Calculated properties

PBEsol+DMFT run on tetragonal NiZr in No. 139 finished: highest long-lived on-site d-electron moment in the paramagnetic (PM) phase = 0.086 μB, max. instantaneous d moment = 1.048 μB, quasiparticle mass renormalization = 1.145
PBEsol+DMFT run on cubic Mn11Si5 in No. 221, silicon-site aluminum (Al_Si) (site 1 of 3), site fraction 1/10 finished: highest long-lived on-site d-electron moment in the paramagnetic (PM) phase = 2.400 μB, max. instantaneous d moment = 2.825 μB